Calculated properties

Task: estimate the PBE+D3(BJ) result for 1T-TaSe2 (P-3m1) (-4.5% biaxial strain in the (0001) plane).
Answer: density of states within about 0.2 eV of the Fermi level 0.448 states/eV per atom, mean Fermi velocity 6.589 10⁵ m/s, energy relative to the unstrained cell 50.73 meV/atom and mean in-plane stress, positive in tension -8.943 GPa

Q: What does PBEsol give for a nanosheet of Sb<sub>2</sub>SeTe<sub>2</sub>?
A: The lattice constant a is 4.156 Å, the mean distance to the nearest neighbour is 2.936 Å, the height between the outermost atoms is 7.222 Å, the shortest distance from Te to its first shell of neighbours is 2.971 Å and the longest distance from Te to its first shell of neighbours is 3.130 Å.